{"formula": "S6SnTaZr", "sg": "Cm", "case": "(001) biaxial strain, ε = +1%", "xc": "HSE06+D3(BJ)", "calculated band-gap energy [eV]": 0.00}
{"formula": "IrMg2Pt9", "sg": "P4/mmm", "xc": "DFT (r2SCAN)", "calculated band-gap energy [eV]": 0.00}
{"formula": "CoNiTa", "sg": "Cmcm", "xc": "hybrid DFT (HSE06)", "DOS near EF (about ±0.2 eV) [states/eV per atom]": 0.422, "Voigt–Reuss–Hill shear modulus [GPa]": 98.46, "E_VRH [GPa]": 261.4, "VRH Poisson's ratio": 0.327, "longitudinal wave velocity of the polycrystalline aggregate [km/s]": 5.417, "transverse acoustic velocity vT in polycrystalline form [km/s]": 2.745}
{"formula": "B6Sb", "sg": "R-3m", "xc": "PET-OMAD-S (machine-learned potential)", "bulk modulus [GPa]": 156}